ZnInAlSe4 (space group I-4)
functional: DFT-HSE06
electronic part of the relative permittivity (εel): 6.14
optical index n: 2.48
optical birefringence: 0.007
sub-gap reflectivity R: 0.181
optical polarizability: 26.5 Å³ per formula unit